compound, space group, system, method, remark, result
decomposition of surface-bound CH3CH2CH3 to surface-bound CH3CH2CH2 and hydrogen adatom on W(110), -, -, RPBE//rev-vdW-DF2, -, transition-state energy referenced to the vapor-phase reactant 1.15 eV
Al, Fm-3m, "Pt on Al's site next to a vacancy of Al, in the lowest form on its migration path", DFT-r2SCAN, the same calculation in PBEsol missed its lab check, relaxation volume ΔV_rel -9.4 Å3
the reaction Mo(CH2CHCH2)(CO)2* → Mo(CH2CHCH2)(CO)* + CO* on Mo(110), -, -, harmonic transition-state theory on r2SCAN+rVV10//rev-vdW-DF2, the same calculation in rev-vdW-DF2 missed its lab check on barriers, "log₁₀ of the forward rate constant kf (s⁻¹) at 200 °C 9.3; log₁₀ of the forward rate constant kf (s⁻¹) at 300 °C 10.1; log₁₀ of the forward rate constant kf (s⁻¹) at 400 °C 10.6; log10 of the reverse rate constant in s⁻¹ at 300 °C, per site at unit coverages 9.8"
the reaction MoOBr2* → MoBr2* + O* on Si-terminated Mo5Si3(110), -, -, RPBE//rev-vdW-DF2, this method puts whole depositions too far uphill, "reaction energy E_rxn, non-interacting separate adsorbates -0.67 eV"
Al(CH3)2Cl2* + TiCl3* -> Ti(CH3)Cl3* + Al(CH3)Cl2* on γ-TiAl(110) with Al termination, -, -, harmonic transition-state theory on RPBE//rev-vdW-DF2, "may include the slab's own magnetism; the saddle is only one stage's, and another may be higher; DFT didn't follow the whole path; the saddle is mainly another motion than the bond's breaking", "log10 of the forward rate coefficient in s⁻¹ per surface site at 200 °C, for unit coverages of the reactants -0.3; log10 of the forward rate coefficient in s⁻¹ per surface site at 300 °C, for unit coverages of the reactants 1.7; log10 of the forward rate coefficient in s⁻¹ per surface site at 400 °C, for unit coverages of the reactants 3.1"
4H-silicon carbide, "P63mc, hexagonal", "vanadium atom occupying a Si lattice site, k configuration on the Si sublattice, M(q = 0) = 1 μ_B, M(q = -1) = 2 μ_B", DFT-r2SCAN, such values missed their lab check, "emission linewidth at 0 K for electron capture by the 0 charge state 0.40 eV; spectral width of the emission at T = 0 K (h⁺ capture, initial q = -1) 0.41 eV"
zinc-blende GaP, F-43m, "O on P's site next to Zn on Ga's site, net spin 0 μB at charge 0 and 1 μB at charge -1", HISS + one-dimensional multiphonon theory with HSE06 coupling, "one charge is never the lowest (negative U); one vibration describes it poorly; from an extrapolated curve; such values missed their lab check badly, and real capture can be far faster", "direct non-radiative multiphonon capture cross-section for electrons at room temperature, defect initially in charge state 0 1e-13 cm²"
SiH3F on Si-terminated NiSi2(111), -, -, detailed balance with unit sticking on r2SCAN+rVV10//rev-vdW-DF2, the same calculation in rev-vdW-DF2 missed its lab check on binding energies, log₁₀ of the desorption rate coefficient in s⁻¹ at 200 °C 12.6; log₁₀ of the desorption rate coefficient in s⁻¹ at 300 °C 12.9; log₁₀ of the desorption rate coefficient in s⁻¹ at 400 °C 13.1
a 2-atom Ni cluster on α-cristobalite SiO2(101) with 4.9 F per nm², -, lowest flat-lying form, r2SCAN+rVV10, the flat form isn't level, d_min(Ni-Ni) in the cluster 2.21 Å; nearest-neighbor distance to a surface F atom 1.98 Å; overall charge state of the cluster from Bader charge analysis 0.50 e; cluster net spin magnetic moment from Hirshfeld analysis 2.0 Bohr magnetons; adhesion energy relative to the free cluster frozen in its supported geometry (positive = bound) 1.10 eV
gaseous RuO2F, -, name: fluorodioxoruthenium, ωB97M-V without VV10//ωB97X-D3(BJ), not checked against measurements, mean electronic polarisability at zero frequency 6.12 Å3
otherwise H-covered Si(001)-2×1, -, "band of the Ge-Cl stretch of Cl bonded to Ge (one mode per cell) at the reacting site after the step SiH2Cl2(g) → SiH2Cl* + Cl* (at neighbouring atoms of two dimers in one row (bare Ge and bare Ge)), 2.4 nm² cell", rev-vdW-DF2, the product may have lower forms, ω_harm 364 1/cm
aqueous [Mn(HO2)2(H2O)4] complex, -, "octahedral, sextet, ligand bound by 2 O, protonated at O ×2; ligand, in any protonation state: peroxide", ωB97M-V/SMD//B3LYP-D4 with no outer waters, -, lowest Wiberg bond order from Mn to the ligand's O 0.26; highest Wiberg bond order from Mn to the ligand's O 0.27; min. Mn–O(aqua) Wiberg bond order (WBO) 0.11; WBI_max(Mn–OH₂) 0.13
gas-phase reaction PtCpMe3 → PtCpMe2 + Me, -, -, a collision-limit estimate on ωB97M(2)//PBE0-D3(BJ), not checked against measurements, log10 of the upper limit to the high-pressure-limit rate constant (s⁻¹) at 200 °C -6.7; log10 of the upper limit to the high-pressure-limit rate constant (s⁻¹) at 300 °C -2.3; log10 of the upper limit to the high-pressure-limit rate constant (s⁻¹) at 400 °C 0.8
interstitial H near the interface of HfO2 on In-terminated InP(001), -, "1.5 Å into the InP from interface 2, the lower cation-terminated (001) face of InP against HfO2, bonded to 1 P at charge +1, bonded to 1 P at charge -1", HISS, one site in one model; a charge may be bound only by the small cell; the same calculation in HSE06 missed its lab check, effective correlation energy U_eff at charge state 0 -0.41 eV
gaseous V(vinyl)Cl3, -, name: trichloro(vinyl)vanadium, ωB97M-V without VV10//ωB97X-D3(BJ), not checked against measurements, mean electronic polarisability at zero frequency 16.3 Å3
amorphous WO3 with 4.1 OH/nm² (model of the native oxide on W), -, "reaction O-H* + RuCpEt(CO)2 → O-Ru(C5H5)(CO)2* + C2H6 (RuCpEt(CO)2 = dicarbonyl(cyclopentadienyl)(ethyl)ruthenium), 1.46 nm² surface unit cell", r2SCAN+rVV10, one patch of a glass that a learned potential made, final-state (FS) bond length of the new Ru–O bond 2.04 Å
Li/Si co-substituted wurtzite AlN with cation-site fractions of 8.33% Li and 16.7% Si, -, "zero stress, single Al36Si8Li4N48 SQS, monodomain state", r2SCAN+rVV10, not checked against measurements, "e33 piezoelectric coefficient 1.39 C/m²; e31 piezoelectric coefficient -0.51 C/m²; e15 piezoelectric coefficient -0.29 C/m²; piezoelectric modulus e31,f of a laterally clamped film -0.88 C/m²"
zinc-blende GaSb, F-43m, interstitial Ti, DD-RSH-CAM, "an unsure finite-size correction; a lower state may be missing; spin-orbit coupling matters here, and is left out; less sure for a partly filled d or f shell; a charge may not be stable; this method missed its lab check", ε(+1/+2) − Ev 0.28 eV; Ec − ε(+1/+2) 0.74 eV
gas-phase ion-pair formation e⁻ + V(OiPr) → V⁺ + OiPr⁻ + e⁻, -, -, ωB97M-V//ωB97X-D3(BJ), not checked against measurements, thermodynamic threshold (T = 0 K) 8.68 eV
"Cr–Re pair (neutral atoms, isolated)", -, "state: lowest found, ratio: interaction energy / unscreened nuclear repulsion energy", scalar-relativistic r2SCAN, not checked against measurements, V(r)/[Z₁Z₂e²/(4πε₀r)] at a separation of 0.3 Å 0.115; V(r)/[Z₁Z₂e²/(4πε₀r)] at a separation of 0.35 Å 0.0895; V(r)/[Z₁Z₂e²/(4πε₀r)] at a separation of 0.4 Å 0.0695; V(r)/[Z₁Z₂e²/(4πε₀r)] at a separation of 0.45 Å 0.0545; V(r)/[Z₁Z₂e²/(4πε₀r)] at a separation of 0.5 Å 0.0433; V(r)/[Z₁Z₂e²/(4πε₀r)] at a separation of 0.6 Å 0.0282
amorphous oxide of In and Zn in the atomic ratio 1:1, -, "O atom (neighbours Zn at 2.02 Å (which has 3 O), Zn at 2.03 Å (5 O), In at 2.06 Å (5 O), In at 2.15 Å (5 O); 2.67 Å from the defect) at an O vacancy (charge 0; the missing O was bonded to 3 In and 1 Zn; nearest metals Zn at 1.8 Å, In at 2.0 Å, In at 2.5 Å, In at 2.7 Å and Zn at 2.8 Å)", r2SCAN with a full core hole, such values missed their lab check; a learned potential made the glass, O K-edge NEXAFS onset shift referenced to the same atom without the defect -0.39 eV; shift in the center of gravity of the O K-edge absorption relative to the same atom without the defect 0.00 eV
rutile cell of 8 TiO2 formula units in which 1 Er and 1 Ta occupy Ti sites, -, "stress-free monoclinic cell (Cm), most stable ordering examined, axes of the rutile prototype with a ≤ b, constant-strain values for one domain at 0 K", r2SCAN+rVV10 with PBEsol's Born charges and ε∞, "this method missed its lab check; the cell is polar, so this may be a frozen ferroelectric's response; undoped rutile TiO2 comes out much too soft", "relative permittivity εr in the b direction from the D–E chord between ±1 MV/cm 135; b-axis induced polarization at E = 1 MV/cm (stiffer bias polarity) 11.43 μC cm⁻²; b-axis energy storage density (ESD) at 1 MV/cm in the stiffer sense 4.81 J/cm³; ΔPb from 0 to 1 MV/cm (E ∥ b, softer sense) 12.27 μC cm⁻²; Wst (1 MV/cm, E ∥ b, softer sense) 5.71 J/cm³"
dissociation of RhF(OH)⁻ into Rh(OH)⁻ and F in the gas phase, -, -, ωB97M-V//ωB97X-D3(BJ), not checked against measurements; a ground state's spin is unsure; spin-contaminated, fragmentation energy at 0 K 5.58 eV
V_O–F complex near the a-HfO2/a-InGaZn4O7 interface, -, "in the amorphous InGaZn4O7, 2.7 Å away from interface 1", DFT-HSE06, one site in one model; shallow levels aren't counted, q for E_VBM ≤ EF ≤ E_CBM in a-InGaZn4O7 1 e